Calculations on CuAl2Se3Br [#8] with DFT (PBEsol) yield a cell volume per atom of 24 Å³ per atom.

Calculations on La3YIn2Se3S3 [#8] with HSE06 hybrid DFT yield a calculated bandgap of 0.0 eV.

Calculations on VPt2Ni2 [#12] with DFT (PBEsol) yield a density of electronic states g(E) within roughly 0.2 eV on either side of the Fermi level of 1.336 states/eV per atom, a modulus of rigidity (Hill average) of 101.4 GPa, an isotropic Young's modulus in the Voigt–Reuss–Hill (VRH) scheme of 269.3 GPa, a Poisson's ratio (Voigt–Reuss–Hill average) of 0.328, a speed of sound (longitudinal, polycrystalline) of 5.205 km s⁻¹ and a polycrystalline shear wave velocity of 2.635 km s⁻¹.

With SCAN+rVV10, we obtain for BaAuInGe2 [#119] a calculated bandgap of 0.0 eV.

Calculations on GdScO2 [#166] with DFT (PBEsol) yield a largest atomic spin magnetic moment of 6.777 μB.

With HSE06+D3, we obtain for 1T-SnSe2 (+2.25% shear strain between [11-20] and [0001]) a softest optical mode frequency at q = 0 (negative if unstable) of 117.8 cm^-1.

Calculations on AgAu2TeSe3I [#8] with r2SCAN meta-GGA yield a cell volume per atom of 29 Å³ per atom.

With DD-RSH-CAM, we obtain for CBrN [#59] (at 4 GPa) a calculated bandgap of 7.4 eV.

With r2SCAN+SOC, we obtain for SrNi2Ge2 [#139] a density of electronic states g(E) within roughly 0.2 eV on either side of the Fermi level of 0.588 states/eV per atom.

Calculations on Nb4Rh4Ga2BiSb [#82] (on the lattice of Nb4Co4Ga2BiSb) with r2SCAN+rVV10 yield a calculated lowest direct bandgap of 0.546 eV.

Calculations on Ti2V2Pt [I4/mmm] with LAK yield an E_form of -0.5 eV per atom.

With SG4, we obtain for K3F2Br [#71] (+1.5% uniaxial strain along [100]) a strain energy of 0.223 meV atom⁻¹ and an axial stress under uniaxial loading (tensile positive) of 0.292 GPa.